Q: What does PBEsol + SOC give for Ti3TaAl2C2 in P3m1?
A: The superconducting temperature at other mu star (0.10) is 0.00 K and the superconducting temperature at other mu star (0.16) is 0.00 K.

Q: What does PBEsol + SOC give for LaPtGe2 in Cmcm?
A: The superconducting temperature at other mu star (0.10) is 1.4 K and the superconducting temperature at other mu star (0.16) is 0.45 K.

Q: What does DFT (r2SCAN) give for LiCaPb in P-6m2?
A: The superconducting temperature at other mu star (0.10) is 0.00 K and the superconducting temperature at other mu star (0.16) is 0.00 K.

Q: What does DFT (r2SCAN) give for Cu3Ag in P4/mmm?
A: The superconducting temperature at other mu star (0.10) is 0.00 K and the superconducting temperature at other mu star (0.16) is 0.00 K.